{"formula": "BN", "sg": "P-6m2, No. 187", "xc": "r2SCAN", "remark": "doubtful: it includes the strain energy of another functional's geometry", "E − E(P63/mmc) [meV atom⁻¹]": -1.83}